Calculations on the ligand transfer F* + HBr → Br* + HF, which hands Br to a top Hf atom (originally bonded to 5 F and 3 O) on fluorinated m-HfO₂(-111) with 18.3 F/nm² (1.31 nm² slab cell) with ωB97M-V//r2SCAN+rVV10 (remark: not checked against measurements; a surface atom is also pulled from its site; other bonds change too; the product has a lower form; the starting site has a lower form; the surface is metastable, as it has a lower form) yield a ΔE_rxn (separated reactants → separated products) of 1.13 eV and a desorption energy of the product molecule of 0.91 eV.

Calculations on the dissociation of Mo(acac)3* into Mo(acac)2* and acac* on Mo(110) with 9.1 preadsorbed H atoms per nm² (1.75 nm² cell, acac: acetylacetonate) with rev-vdW-DF2 (remark: this method missed its lab check on clean surfaces' barriers; it binds differently on the clean surface) yield a transition-state energy relative to that on the clean surface, both referenced to the gas phase of 0.78 eV.

With r²SCAN, we obtain for a Ga atom (bonded to 4 O; 2.67 Å from the defect) at interstitial H (charge -1; as H on metal; nearest metals Ga at 1.6 Å, Ga at 1.7 Å, Ga at 2.7 Å, Ga at 3.1 Å and Ga at 3.1 Å) in amorphous In-Ga oxide (In:Ga = 1:5) (remark: not checked against measurements; a learned potential made the glass; usually not the lowest form at this charge; without the cell's charged background, about 0.2 eV higher per unit of positive charge; with the core hole its sign may differ) a ΔE_B(Ga 1s, initial state) with respect to the pristine-film Ga average of 0.11 eV and a defect-induced initial-state shift in the Ga 1s binding energy of the same atom of -0.04 eV.

Calculations on polar orthorhombic (Pca21) Hf0.5Zr0.5O2 with Sr on 3.12% of the cation sites and compensating vacancies on 1.56% of the O sites ((111) film at +1% biaxial strain, one quasi-random Zr16Hf15SrO63 cell, uniform polarization reversal with oxygen crossing the cation planes, through Pbcm) with r2SCAN+rVV10 (remark: this method missed its lab check; real films switch at far lower fields) yield an intrinsic coercive field for forward switching, from the steepest slope of the energy path of 18.0 MV/cm and an ideal coercive field from the steepest point of the switching energy profile, backward of 16.3 MV/cm.

With PBEsol on r2SCAN+rVV10 geometries, we obtain for a shorted capacitor of polar (Pca21) HfO2 (001) between Mo(110) electrodes (8 cation planes thick, bcc Mo strained to fit the film, abrupt single-domain model, polarization counted from cubic fluorite, with 1/2 O removed for each outermost cation at its top interface, polarized toward the top interface) (remark: not checked against measurements) a Δ(E_CBM − E_F) at the top interface relative to the stoichiometric termination of -1.25 eV.

Calculations on a defect pair of nitrogen-site sulfur and aluminum-site germanium (S_{N}–Ge_{Al}) in aluminum nitride AlN (charge-state-specific ground-state geometry) with r²SCAN (remark: not checked against measurements) yield an acceptor level (0/-1) above E_v of 4.62 eV, a pressure derivative of the (0/-1) level position above the valence-band maximum of 26 meV/GPa and a d[E_C − ε(0/-1)]/dP of 16 meV/GPa.

With r²SCAN, we obtain for F on O's site in amorphous In-Zn oxide (In:Zn = 5:1) (at an O site originally bonded to Zn at 1.93 Å, In at 2.10 Å, In at 2.14 Å) (remark: a learned potential made the glass; not checked against measurements; one site in one model) a Fermi level, counted upwards from the conduction band minimum, at which the ion takes two electrons and parts into a neutral O vacancy and a distant ion (charge +1) of 1.66 eV.

With binary-encounter-Bethe (BEB) theory on G0W0 levels//ωB97X-D3(BJ), we obtain for gaseous SbCl2(NHtBu) (name: (tert-butylamido)dichloroantimony) (remark: not checked against measurements) a k_ion (Maxwellian electrons, k_BT = 2 eV) of 5.9e-16 m³/s, a k_ion (Maxwellian electrons, k_BT = 3 eV) of 5.1e-15 m³/s, a k_ion (Maxwellian electrons, k_BT = 5 eV) of 3.4e-14 m³/s and a k_ion (Maxwellian electrons, k_BT = 10 eV) of 1.8e-13 m³/s.

With harmonic transition-state theory on optB88-vdW//rev-vdW-DF2, we obtain for the reaction HCOOH* → HCO* + OH* on Ir(111) precovered with 2.5 Me-amd per nm² (1.61 nm² cell, Me-amd: N,N'-dimethylacetamidinate) (remark: the same calculation in rev-vdW-DF2 missed its lab check on clean surfaces' barriers) a log10(k_1/s⁻¹), forward step, T = 200 °C of 5.6, a log10(k_1/s⁻¹), forward step, T = 300 °C of 6.4, a log10(k_1/s⁻¹), forward step, T = 400 °C of 7.0 and a log10(k_rev/s⁻¹) at 300 °C, per site at unit coverages of 9.3.

With r2SCAN molecular dynamics, we obtain for one impact of a neutral 25 eV Ar atom on ML WS₂ (normal incidence, aimed 0.1 Å from the center of the widest gap in the top layer, impact parameters 1.73 and 1.87 Å to two top-layer S atoms, slab temperature 0 K, depth measured from the topmost host atom (negative above it)) (remark: one trajectory, not a mean) a projectile depth d(t = 1.2 fs) of -3.27 angstrom, a projectile depth d(t = 7.1 fs) of -2.62 angstrom, a projectile depth d(t = 13.1 fs) of -1.97 angstrom, a projectile depth d(t = 19.3 fs) of -1.33 angstrom, a projectile depth d(t = 26.5 fs) of -0.69 angstrom and a projectile depth d(t = 39.7 fs) of 0.04 angstrom.

With ωB97M-V//r2SCAN+rVV10, we obtain for the reaction O-Ni(iPr-amd)* + H2O + H2O → O-Ni(OH)* + HiPr-amd + H2O (co-reactant's ligand exchange; following O-H* + Ni(iPr-amd)2 → O-Ni(iPr-amd)* + HiPr-amd; the grafted Ni is bonded to one O and one OH of the surface; iPr-amd = N,N'-diisopropylacetamidinato) on alpha-cristobalite SiO₂ (101) surface, single silanol coverage 4.9 /nm² (in-plane supercell area 1.63 nm²) (remark: r2SCAN+rVV10 missed its lab check on barriers; a higher saddle may lie on the way; a spin crossing wasn't calculated; the reference surface isn't in its lowest form; the reference surface relaxed to a lower form) an activation barrier relative to the adsorbed state of 0.71 eV, an E_TS − E(separated reactants) of -0.87 eV, an E_a,rev (from adsorbed products) of 0.59 eV and an overall activation energy, largest rise from any state to a later one, with desorption included of 2.21 eV.

Calculations on an O atom (bonded to 1 In, 1 Ga and 1 Zn; 2.80 Å from the defect) at an O vacancy holding one H (charge +1; as H on metal; the missing O was bonded to 1 In and 2 Ga; nearest metals Ga at 1.7 Å, Ga at 2.2 Å, In at 2.3 Å, In at 3.0 Å and Zn at 3.4 Å) in In-Ga-Zn oxide (amorphous, 2:1:1 metal atomic ratio) with HSE06 on r2SCAN geometries (remark: such values missed their lab check; a learned potential made the glass) yield a ¹⁷O QCC (C_Q) of 4.81 MHz.

Calculations on the band of the Mo-N stretch of N bonded to Mo and Si (mixed with the twist of NH2 bonded to two Si; Si-N stretch of N bonded to Mo and Si; one mode per cell) at the reacting site after the step N-H* + MoCl5 → N-MoCl4* + HCl on β-Si₃N₄(0001) with 6.0 NH₂/nm² and 6.0 NH/nm² (1.5 nm² per periodic cell) with PBEsol (remark: other bonds also changed, which the equation doesn't show; the product may have lower forms) yield an average bond length for the stretching mode of 1.731 angstrom.

Calculations on a surface Ti atom (bonded to 12 Ti, and to Hf of the adsorbate; 0.6 Å below the adsorbate-free surface's top heavy atom) beside reacted HfCl4 (split into Cl2Hf (on Ti) and 2 × Cl (on Ti)) on bare Ti(0001) (coverage 0.84 per nm²) with PBEsol ΔSCF on r2SCAN+rVV10 geometries (remark: its lab check passed, but had no case like this; other products may be lower) yield a Ti 2p3/2 binding energy (referenced to the Fermi level, calibrated to one measured line) of 453.01 eV and a Ti 2p3/2 core-level shift with respect to the substrate line of -0.72 eV.

With HSE06 (relaxed in HSE06), we obtain for an O vacancy holding one H in amorphous In-Sn-Zn oxide (In:Sn:Zn = 4:1:1) (mean over sites) (remark: a learned potential made the glass; not checked against measurements) a H incorporation energy per atom in the vacancy, referenced to H₂ gas, charge 0 when empty and +1 when filled, Fermi level at the CBM (negative is favorable) of -0.53 eV and a H incorporation energy per atom in the vacancy, referenced to H₂ gas, charge +2 when empty and +1 when filled, Fermi level at the CBM (negative is favorable) of 0.12 eV.

With LAK on r2SCAN geometries, we obtain for a Zn atom (bonded to 4 O; 2.31 Å from the defect) at interstitial H (charge -1; as a hydroxyl; nearest metals Zn at 2.3 Å, Ga at 2.4 Å, Zn at 2.9 Å, Ga at 2.9 Å and Ga at 3.1 Å) in Ga-Zn-O in the amorphous phase (Ga:Zn at. ratio 2:1) (remark: such values missed their lab check; a learned potential made the glass; metals trap two of the electrons; includes a lasting rearrangement of the glass) a C_Q(⁶⁷Zn) of -8.6 MHz.

Calculations on an O atom (bonded to 3 Ga; 3.12 Å from the defect) at an O vacancy with one H 3.9 Å away (charge +1; as H on metal; the missing O was bonded to 3 Ga; the metals nearest to the vacant site are Ga at 1.8 Å, Ga at 2.1 Å, Ga at 2.4 Å, Ga at 2.9 Å and Ga at 3.2 Å) in Ga-Zn-O in the amorphous phase (Ga:Zn at. ratio 5:1) with HSE06 on r2SCAN geometries (remark: such values missed their lab check; a learned potential made the glass) yield a ¹⁷O QCC (C_Q) of 6.00 MHz.

Calculations on a Ga atom (bonded to 4 O; to 5 O without the defect; 2.10 Å from the defect) at an O vacancy (charge +2; the missing O was bonded to 2 In and 2 Ga; nearest metals Ga at 2.1 Å, In at 2.3 Å, Ga at 2.4 Å, In at 2.7 Å and Ga at 3.3 Å) in In-Ga-Zn oxide (amorphous, 2:3:1 metal atomic ratio) with r²SCAN (remark: not checked against measurements; a learned potential made the glass; without the cell's charged background, about 0.2 eV higher per unit of positive charge; with the core hole its sign may differ) yield a ΔE_B(Ga 1s, initial state) with respect to the pristine-film Ga average of 0.87 eV and a defect-induced initial-state shift in the Ga 1s binding energy of the same atom of 0.47 eV.

Calculations on a defect pair of a cadmium vacancy and tellurium-site bromine (V_{Cd}–Br_{Te}) in cadmium telluride CdTe (charge -1, atom: Te with 3 Cd at 2.77 to 2.79 Å, 2.5 Å from the defect) with PBEsol ΔSCF on r2SCAN geometries (remark: such values missed their lab check, which had only other elements) yield a Te 3d core-level binding energy shift from the defect-free crystal of -0.66 eV.

Calculations on HfO₂ (polar orthorhombic, No. 29) doped with La and V on 6.25% and 6.25% of the cation sites respectively (0 GPa, one Hf₂₈La₂V₂O₆₄ quasirandom supercell, spatially uniform +P to −P switching, tetragonal pathway) with r²SCAN (remark: not checked against measurements; the tetragonal structure is distorted) yield a polarization reversal barrier of 14.0 meV per formula unit, a reaction energy of polarization switching, E_final − E_initial, without dopant rearrangement of -8.1 meV per formula unit and a P_sp (half the switching charge along c) of 39.6 μC cm⁻².

With r2SCAN on r2SCAN+rVV10 geometries, we obtain for the reaction Zn-O + NH3 → Zn-NH2 + H-O of one molecule with one Zn-O bond in amorphous InGaZnO₄ network (attack on Zn in one ZnO4 unit, breaking a representative 2.01 Å bond to O with 2 Zn and 2 In neighbors at 107°, 118° and 127° to that bond) (remark: not checked against measurements; a learned potential made the glass; other bonds change too; the search is unsure in glasses with a metal) a relative energy ΔE of the reactant complex (free gas + empty glass = 0) of 2.59 eV.

Calculations on a single O vacancy near where Al₂O₃ meets the In-terminated (001) face of InAs (1.1 Å into the amorphous Al2O3 from interface 2, the lower cation-terminated (001) face of InAs against Al2O3, at a site bonded to 2 Al + 1 In) with r²SCAN (remark: one site in one model; not converged with the cell's size; a lower structure may be missing; the same calculation in HSE06 missed its lab check) yield an effective correlation energy U_eff at charge state +1 of -0.69 eV.

With r2SCAN + Kubo-Greenwood on PBEsol geometries, we obtain for vacancies created by randomly removing Al atoms in cubic Co-Al compound CoAl (Pm-3m, cubic) (defect site fraction 2.8/100 overall, 6% on Al sites, FM initial guess, static ions, mean over x, y and z) (remark: the extrapolation to zero broadening is over 20% unsure; this functional tends to overestimate metals' moments) a single-spin-channel residual resistivity ρ_0 (spin parallel to the initial magnetisation) of 64 uOhm cm and a ρ_0↓ (↓ = spin antiparallel to the starting moments) of 65 uOhm cm.

With ωB97M-V/SMD//B3LYP-D4, we obtain for the second transition state in the aqueous cleavage of the Si-Si bond of Si(OH)3-SiF3 (a cluster model of silicon) by HF2⁻ (3 further explicit waters, etchant at 1 mol/L, associative path; at this point: Si-Si breaks) a Si-Si Wiberg bond order (bond to the leaving group) of 0.40, an IAO charge on the central Si atom of 1.80 e and an intrinsic atomic orbital (IAO) charge of the departing silicon of 1.18 e.